First-principles data

When a (0001)-oriented surface of TaSn2 intermetallic in P6222 (12.3 Å thin film) is calculated with HSE06 hybrid DFT, the vacuum work function is 4.29 eV.
We ran r2SCAN meta-GGA on a (100)-oriented surface of NbMo2Al8 intermetallic in C2/m (13.6 Å thin film) and found that its electronic DOS in a window of about ±0.2 eV centered on the Fermi energy is 0.347 states/eV per atom.
When a (110)-oriented surface of nickel germanide (Ni5Ge) in Cmme (8.1 Å thin film) is calculated with HSE06 hybrid DFT (remark: doubtful), the vacuum work function is 4.52 eV.
When tantalum cobalt iridium germanide (Ta4CoIr3Ge4) in Pm is calculated with DFT (PBEsol), the electronic DOS in a window of about ±0.4 eV centered on the Fermi energy is 0.409 states/eV per atom and the mixing energy relative to TaCoGe and TaIrGe in the Pnma structure is 4.064 meV/atom.
We ran DFT-LDA on the As_Se defect (site 2 of 4) in CdZn5S2Se4 in P1 (on 1 of 8 sublattice sites) (remark: doubtful) and found that its total magnetic moment per cell is 0.001 μB and its highest spin magnetic moment among all atomic sites is 0.000 μB.
Measurements on bulk Ba (phase not stated) find a band gap of 0 eV (metallic, no gap). We ran HSE03 on the (10-10) surface of hcp Ba in P63/mmc (3.8 Å film) and found that its theoretical energy band gap is 0.00 eV.
When a thin (100)-oriented layer of Zr2Nb intermetallic (film thickness ~8 Å) is calculated with r2SCAN meta-GGA, the theoretical energy band gap is 0.00 eV.
We ran mBEEF on CaMg5Ag2 in Immm and found that its electronic DOS in a window of about ±0.2 eV centered on the Fermi energy is 0.469 states/eV per atom.